Simulation summary

crystal & system & method & remark & thermochemical threshold energy at 0 K [eV] \\
\hline
TeH + Br⁻ channel of DEA to gaseous TeHBr & - & B2GP-PLYP-D3(BJ)//ωB97X-D3(BJ) & not checked against measurements & -1.25 \\
CH$_{3}$OCF$_{2}$ + F⁻ channel of DEA to gaseous CF$_{3}$OCH$_{3}$ & parent molecule: methyl trifluoromethyl ether & ωB97M-V//ωB97X-D3(BJ) & not checked against measurements & 2.17 \\
CF$_{3}$⁻ formation via the gas-phase ion-pair process Ga(CF$_{3}$) + e → CF$_{3}$⁻ + Ga⁺ + e & - & B2GP-PLYP-D3(BJ)//ωB97X-D3(BJ) & not checked against measurements & 7.04 \\
dissociative electron capture by gaseous GeCl$_{4}$(NH$_{3}$) to form atomic chlorine and GeCl$_{3}$(NH$_{3}$)⁻ (a loose cluster of fragments) & - & B2GP-PLYP-D3(BJ)//ωB97X-D3(BJ) & not checked against measurements & -0.18 \\
gas-phase dissociative ionization e⁻ + ZnMe(OH) → Zn(OH) + CH3⁺ + 2 e⁻ & - & CCSD(T)//ωB97X-D3(BJ) & not checked against measurements & 13.14 \\
e + CoOF → O + CoF+ + 2e (dissociative ionization, gas phase) & - & CCSD(T)//ωB97X-D3(BJ) & not checked against measurements; a large triples correction & 13.30 \\
gas-phase dissociative ionization e⁻ + TiF2(NMe2)2 → TiF(NMe2)2 + F⁺ + 2 e⁻ & - & B2GP-PLYP-D3(BJ)//ωB97X-D3(BJ) & not checked against measurements & 23.59 \\
gas-phase ion-pair formation e⁻ + tBuNH2 → NHtBu⁺ (rearranged) + H⁻ + e⁻ & parent molecule: tert-butylamine & B2GP-PLYP-D3(BJ)//ωB97X-D3(BJ) & not checked against measurements & 8.59 \\
gas-phase dissociative electron attachment e⁻ + GeMe3(OPh) → GeMe3 + OPh⁻ & - & ωB97M-V//ωB97X-D3(BJ) & not checked against measurements & 1.17 \\
the gas-phase dissociative electron attachment e⁻ + MgH2 → MgH⁻ + H & - & ωB97M-V//ωB97X-D3(BJ) & not checked against measurements & 2.23 \\
gas-phase electron-impact dissociative ionization MoBr(CO)$_{2}$ + e⁻ → CO⁺ + MoBr(CO) + 2e⁻ & - & r²SCAN-D4//ωB97X-D3(BJ) & not checked against measurements; a ground state's spin is unsure & 15.37 \\
gas-phase dissociative electron attachment e⁻ + Nb(OEt) → Nb⁻ + OEt & - & r²SCAN-D4//ωB97X-D3(BJ) & not checked against measurements; an atom's spin-orbit lowering may be too small; a structure keeps a stray imaginary mode & 3.59 \\